Calculated properties

Ca2Ta2O7 in P21 by an optimally tuned hybrid (PBE-based, with a spin-orbit correction) → calculated direct–fundamental bandgap difference (optimally tuned hybrid functional) 0.02 eV
cubic SnBaO3 in #221 by an optimally tuned hybrid (PBE-based, with a spin-orbit correction) → calculated direct–fundamental bandgap difference (optimally tuned hybrid functional) 0.38 eV